First-principles data

Crystal  Symmetry  Functional  Result
Ba₈GeN₂  C2/m, no. 12  r²SCAN+rVV10  N 2p orbital occupancy per atom 4.7; normalized first moment of the occupied N 2p projected density of states about EF -2.00 eV
SiS2  I212121  r²SCAN  B0 36 GPa
SrNi₄Ga₈  I4/mmm, no. 139  r²SCAN  reflectivity (450 nm) 52 %; reflectivity (550 nm) 50 %; reflectivity (633 nm) 53 %; reflectivity (650 nm) 55 %
Sc₂Pd₉Sn  P4/mmm, no. 123  r²SCAN  atomic volume 15.8 Å³/atom
RhTi₅S₁₀  P-1, no. 2  r²SCAN  single-crystal elastic constant C11 160 GPa; single-crystal elastic constant C12 35.2 GPa; single-crystal elastic constant C13 40.3 GPa; single-crystal elastic constant C22 115 GPa; single-crystal elastic constant C23 41.4 GPa; single-crystal elastic constant C33 142 GPa
MgIr₂Ge  P4/mmm, no. 123  r²SCAN  real relative permittivity (n² − k²) at 633 nm 5.3; imaginary part of the dielectric constant at a wavelength of 633 nm 17
CsCoCrCl₆  C2, no. 5  r²SCAN+U+rVV10  electron DOS mass mde 13 mₑ; Nc at room temperature 1.2e+21 cm^-3; splitting between the lowest CB and the next like-spin CB 0.00 eV; separation between the spin-up and spin-down conduction band minima 1.22 eV; hole effective mass 9.4 mₑ; hole DOS mass mdh 8.5 mₑ
NbNi₄Ge₂  P4₂/mnm, no. 136  r²SCAN  unscreened free-electron (Drude) plasma energy 2.73 eV; minimum Drude plasma frequency over polarization directions 2.51 eV; position of the lowest plasmon resonance 18.91 eV; plasmonic FOM (−Re ε/Im ε) at 633 nm 0.12; solar absorptance at zero transmittance 40 %; daylight transmittance of a 10 nm film 26 %
AgFe(SeO3)2  Pna21  r²SCAN+U  average volume of silver atoms by Bader partitioning 18.6 Å3; average volume of iron atoms by Bader partitioning 7.6 Å3; average volume of selenium atoms by Bader partitioning 14.1 Å3; average volume of oxygen atoms by Bader partitioning 14.5 Å3
Zr₂CoH₅  P4/ncc, no. 130  r²SCAN  imaginary part of the interband dielectric function at 3 eV 11; imaginary part of the interband dielectric function at 5 eV 5.9
europium(III) tungstate (Eu₂W₃O₁₂)  C2/c, no. 15  r²SCAN  abs(m_spin) on Eu (SOC) 5.92 μ_B; net spin moment μS from a spin-orbit calculation 11.95 μB per formula unit
KNaCuSi₄O₁₀  P-1, no. 2  r²SCAN  calculated smallest direct gap 2.30 eV
Co4PdPt3  C2/m  r²SCAN  magnetization M 1.18 μ_B/atom
V₄O₇F₅  P1, no. 1  HSE  calculated Eg 2.71 eV
Cs₂CuF₆  I4/mmm, no. 139  r²SCAN  magnetization M 0.11 μ_B/atom
BaCuScTe3  Cmcm  r²SCAN+SOC  valence-band spin splitting 0.00 meV; valence-band spin-splitting constant 0.00 eV Å; conduction-band spin splitting Δc 0.00 meV; linear spin-splitting coefficient of the conduction band 0.00 eV Å